Crystal & Symmetry & Method & Calculated energy gap [eV] \\
\hline
Mo₈CrW & #2 & HSE06 & 0.0 \\